At the r2SCAN level, a Zn atom (with a share of the trapped electrons; neighbours O at 1.94, 2.04 and 2.21 Å; nearest metal Ga at 2.51 Å; 1.56 Å from the defect) at an O vacancy (charge 0; the missing O was bonded to 1 Ga and 3 Zn; nearest metals Zn at 1.6 Å, Ga at 1.7 Å, Zn at 2.3 Å, Zn at 2.5 Å and In at 3.2 Å) in amorphous indium gallium zinc oxide with an atomic ratio of In:Ga:Zn = 3:2:1 (remark: such values missed their lab check; a learned potential made the glass; the sign means little, as η is near 1) shows a nuclear quadrupole coupling constant C_Q of ⁶⁷Zn of 20.7 MHz and a quadrupole asymmetry parameter η of 0.90.
According to r²SCAN with semicore states, a Zn atom (bonded to 4 O at 1.91 to 2.04 Å) (the higher in coupling of 2 such) in amorphous indium-zinc oxide (1:5 In:Zn) (pristine, quenched model 3) (remark: such values missed their lab check; a learned potential made the glass) has a nuclear quadrupole coupling constant C_Q of ⁶⁷Zn of 23.6 MHz.
According to r2SCAN, a Zn atom (neighbours O at 1.97, 1.99 and 2.05 Å; H at 1.64 Å; nearest metal Zn at 2.83 Å; 1.64 Å from the defect) at interstitial H (charge -1; as H on metal; nearest metals Zn at 1.6 Å, In at 2.0 Å, In at 3.3 Å, In at 3.3 Å and Zn at 3.4 Å) in amorphous indium gallium zinc oxide with an atomic ratio of In:Ga:Zn = 5:1:6 (remark: such values missed their lab check; a learned potential made the glass; usually not the lowest form at this charge) has a nuclear quadrupole coupling constant C_Q of ⁶⁷Zn of -15.8 MHz and a quadrupole asymmetry parameter η of 0.85.
According to LAK on r²SCAN geometries, a Zn atom (bonded to 4 O; 3.76 Å from the defect) at an O vacancy holding two H (charge +2; as one H on metal and a hydroxyl; the missing O was bonded to 4 In; nearest metals In at 2.1 Å, In at 2.3 Å, In at 2.3 Å, In at 2.7 Å and Zn at 3.7 Å) in amorphous indium-zinc oxide (2:1 In:Zn) (remark: such values missed their lab check; a learned potential made the glass) has a nuclear quadrupole coupling constant C_Q of ⁶⁷Zn of 17.5 MHz.
At the LAK on r²SCAN geometries level, a Zn atom (bonded to 4 O; 3.89 Å from the defect) at an O vacancy (charge +2; the missing O was bonded to 3 In and 1 Zn; nearest metals In at 2.1 Å, In at 2.4 Å, In at 2.7 Å, Zn at 2.8 Å and Zn at 3.4 Å) in amorphous In-Ga-Zn oxide (In:Ga:Zn = 2:1:3) (remark: such values missed their lab check; a learned potential made the glass; includes a lasting rearrangement of the glass) shows a nuclear quadrupole coupling constant C_Q of ⁶⁷Zn of 22.4 MHz.
According to LAK on r²SCAN geometries, a Zn atom (bonded to 4 O; 3.20 Å from the defect) at interstitial H (charge -1; as a hydroxyl; nearest metals Ga at 2.4 Å, Ga at 2.6 Å, Zn at 2.6 Å, Zn at 2.8 Å and Zn at 3.0 Å) in amorphous gallium-zinc oxide (1:2 Ga:Zn) (remark: such values missed their lab check; a learned potential made the glass; metals trap two of the electrons, and in HSE06 such forms are almost never as stable as charge +1; the sign means little, as η is near 1) has a nuclear quadrupole coupling constant C_Q of ⁶⁷Zn of 16.7 MHz.
According to HSE06 on r²SCAN geometries, a Zn atom (bonded to 4 O; 2.45 Å from the defect) at two interstitial H from a split H2 (charge 0; as one H on metal and a hydroxyl; the metals nearest to either H are Zn at 1.6 Å, Zn at 2.5 Å, In at 2.6 Å, In at 2.6 Å and In at 2.8 Å) in amorphous indium gallium zinc oxide with an atomic ratio of In:Ga:Zn = 1:1:2 (remark: such values missed their lab check; a learned potential made the glass) has a nuclear quadrupole coupling constant C_Q of ⁶⁷Zn of 27.1 MHz.
According to LAK on r²SCAN geometries, a Zn atom (bonded to 4 O; to 5 O without the defect; 2.60 Å from the defect) at an O vacancy holding two H (charge +2; as one H on metal and a hydroxyl; the missing O was bonded to 1 Ga and 3 Zn; nearest metals Ga at 1.6 Å, Zn at 2.1 Å, Zn at 2.1 Å, Zn at 2.6 Å and In at 3.4 Å) in amorphous indium gallium zinc oxide with an atomic ratio of In:Ga:Zn = 1:3:6 (remark: such values missed their lab check; a learned potential made the glass) has a nuclear quadrupole coupling constant C_Q of ⁶⁷Zn of 15.3 MHz.
According to r2SCAN, a Zn atom (bonded to 4 O; 2.97 Å from the defect) at interstitial H (charge +1; as a hydroxyl; nearest metals Zn at 2.3 Å, Zn at 2.4 Å, Zn at 2.6 Å, In at 2.8 Å and Zn at 3.0 Å) in amorphous indium gallium zinc oxide with an atomic ratio of In:Ga:Zn = 5:1:3 (remark: such values missed their lab check; a learned potential made the glass) has a nuclear quadrupole coupling constant C_Q of ⁶⁷Zn of 25.9 MHz and a quadrupole asymmetry parameter η of 0.76.
According to HSE06 on r²SCAN geometries, a Zn atom (bonded to 4 O; 3.84 Å from the defect) at an O vacancy (charge +2; the missing O was bonded to 1 In, 1 Ga and 1 Zn; nearest metals Ga at 2.4 Å, In at 2.5 Å, Zn at 2.6 Å, Ga at 2.8 Å and Zn at 3.3 Å) in low-density amorphous InGaZnO₄ (5.24 g/cm³) (remark: such values missed their lab check; a learned potential made the glass) has a nuclear quadrupole coupling constant C_Q of ⁶⁷Zn of -26.6 MHz.
According to LAK on r²SCAN geometries, a Zn atom (bonded to 4 O; 3.71 Å from the defect) at an O vacancy (charge 0; the missing O was bonded to 4 In; nearest metals In at 1.7 Å, In at 2.0 Å, In at 2.5 Å, In at 2.9 Å and Zn at 3.7 Å) in amorphous indium gallium zinc oxide with an atomic ratio of In:Ga:Zn = 10:1:1 (remark: such values missed their lab check; a learned potential made the glass; the sign means little, as η is near 1) has a nuclear quadrupole coupling constant C_Q of ⁶⁷Zn of 16.6 MHz.
According to LAK on r²SCAN geometries, a Zn atom (bonded to 5 O at 1.97 to 2.23 Å) in amorphous gallium-zinc oxide (5:1 Ga:Zn) (pristine, quenched model 3) (remark: such values missed their lab check; a learned potential made the glass) has a nuclear quadrupole coupling constant C_Q of ⁶⁷Zn of -11.4 MHz.
At the LAK on r²SCAN geometries level, a Zn atom (bonded to 3 O and 1 H; to 4 O without the defect; 2.12 Å from the defect) at an O vacancy holding one H (charge +1; as H on metal; the missing O was bonded to 1 Ga and 2 Zn; nearest metals Ga at 1.7 Å, Zn at 1.9 Å, Zn at 2.1 Å, Ga at 3.2 Å and Zn at 3.2 Å) in amorphous Ga-Zn oxide (Ga:Zn = 1:5) (remark: such values missed their lab check; a learned potential made the glass) shows a nuclear quadrupole coupling constant C_Q of ⁶⁷Zn of 44.0 MHz.
At the HSE06 on r²SCAN geometries level, a Zn atom (neighbours O at 1.91, 1.93, 1.99 and 2.05 Å; nearest metal Zn at 2.97 Å; 2.57 Å from the defect) at interstitial H (charge +1; as a hydroxyl; nearest metals Ga at 2.4 Å, Ga at 2.6 Å, Zn at 2.6 Å, Ga at 2.6 Å and Zn at 3.2 Å) in amorphous gallium-zinc oxide (2:1 Ga:Zn) (remark: such values missed their lab check; a learned potential made the glass) shows a nuclear quadrupole coupling constant C_Q of ⁶⁷Zn of 11.0 MHz and a quadrupole asymmetry parameter η of 0.22.
At the r2SCAN level, a Zn atom (bonded to 4 O; 3.22 Å from the defect) at an O vacancy with two H 4.1 and 4.2 Å away (charge 0; as two H on metals; the missing O was bonded to 4 In; the metals nearest to the vacant site are In at 2.3 Å, In at 2.6 Å, In at 2.6 Å, In at 2.8 Å and Zn at 3.0 Å) in amorphous indium-zinc oxide (1:2 In:Zn) (remark: such values missed their lab check; a learned potential made the glass) shows a nuclear quadrupole coupling constant C_Q of ⁶⁷Zn of 42.4 MHz and a quadrupole asymmetry parameter η of 0.77.
According to LAK on r²SCAN geometries, a Zn atom (bonded to 4 O; 3.24 Å from the defect) at interstitial H (charge -1; as H on metal; nearest metals In at 1.8 Å, In at 2.1 Å, Zn at 2.2 Å, Zn at 2.4 Å and Zn at 3.2 Å) in amorphous indium gallium zinc oxide with an atomic ratio of In:Ga:Zn = 1:1:4 (remark: such values missed their lab check; a learned potential made the glass; usually not the lowest form at this charge) has a nuclear quadrupole coupling constant C_Q of ⁶⁷Zn of -17.5 MHz.